compound & symmetry & system & method & remark & result \\
\hline
cubic Si$_3$C$_5$ & P$\bar{4}$3m, No. 215 & - & rSCAN & - & wavenumber of the lowest-lying optical phonon at the Brillouin zone centre (negative if imaginary) 394.5 1/cm \\
Sn2PtSSe5 & - & sheet, +3% biaxial strain in its plane & GGA-PBEsol & doubtful & E$_{vac}$ − E$_{VBM}$ 5.94 eV \\